DFT results

We ran r2SCAN on HSE06 geometries on the P–B complex (P_C–B_C) in 4H-silicon carbide (4H polytype, charge +1, spin 1/2, on the quasi-cubic site of C and the quasi-cubic site of C, about C1 symmetry, nucleus: C with 4 Si at 1.85 to 1.90 Å, 3.1 Å from the atom with the most spin) (remark: in a test radical the isotropic part was over 25% off the all-electron value) and found that its isotropic HFCC for ¹³C is 8.29 MHz and its ¹³C anisotropic hyperfine parameter b (A∥ = a + 2b) is 4.32 MHz.
We ran r2SCAN on HSE06 geometries on Mg on C's site next to O on C's site in C (space group Fd-3m) (charge -1, spin 1/2, about Cs symmetry, nucleus: C with 3 C at 1.48 to 1.50 Å and 1 Mg at 2.55 Å, with the most spin) (remark: in a test radical the isotropic part was over 25% off the all-electron value) and found that its isotropic HFCC for ¹³C is 198 MHz and its ¹³C anisotropic hyperfine parameter b (A∥ = a + 2b) is 80.0 MHz.